Computed values

[r²SCAN] PtIn (P6/mmm), (20-21) surface: surface formation energy = 1.19 J/m²